hexagonal KLiO2 (P63/mmc) / r²SCAN+rVV10 / crystallographic density Dx: 2.59 g/cm^3 / decomposition energy (negative if stable): 77 meV/atom / cohesive energy: 3.42 eV atom⁻¹
trigonal dibarium nitride (P-31m) / LDA / inverse absorption coefficient α⁻¹ at 30.4 nm from time-dependent density functional theory: 50.4 nm / inverse absorption coefficient α⁻¹ at 58.4 nm from time-dependent density functional theory: 8.0 nm / TDDFT reflectance at 30.4 nm: 0.72 % / TDDFT reflectance at 58.4 nm: 7.3 %